MoCl$_3$ (No. 163) (element: Mo) was studied in r2SCAN+U+V, where its mean U by linear response in r2SCAN equals 3.37 eV and its mean V to the ligands by linear response in r2SCAN equals 0.31 eV.
FeNiLiCl$_6$ (No. 34) (element: Fe) was studied in r2SCAN+U+V, where its mean U by linear response in r2SCAN equals 3.86 eV and its mean V to the ligands by linear response in r2SCAN equals -0.29 eV.
CrK$_2$F$_5$ (No. 123) (element: Cr) was studied in r2SCAN+U+V, where its mean U by linear response in r2SCAN equals 4.91 eV and its mean V to the ligands by linear response in r2SCAN equals 1.65 eV.
Within r2SCAN+U+V, cubic perovskite NiKF$_3$ (element: Ni) is found to have a mean U by linear response in r2SCAN of 6.58 eV and a mean V to the ligands by linear response in r2SCAN of 1.31 eV.